substitutional W on the Al site at the Σ5 (310)[001] symmetric tilt grain boundary in L1₂-ordered Al<sub>3</sub>Sc (on an Al site at a distance of 0.9 Å from the grain boundary plane, 1 solute atom per 1.06 nm² of boundary) was studied in r²SCAN (remark: not checked against measurements), where its E<sub>seg</sub> vs. substitutional solute in bulk Al<sub>3</sub>Sc (E<sub>seg</sub> < 0: segregation favored) equals -1.50 eV.